Calculated properties

| compound | system | method | d(H···O) from the defect H to the closest acceptor it faces [Å] | N-H bond distance at the defect site [Å] | net μ$_{spin}$ [μ_B] |
|---|---|---|---|---|---|
| ferroelectric orthorhombic HfO$_{2}$ | N–H defect pair (N$_{\mathrm{O}}$–H$_{\mathrm{i}}$), charge 0, at a 3-fold site of O, C1 symmetry | DFT-r2SCAN | 2.09 | 1.020 | 0 |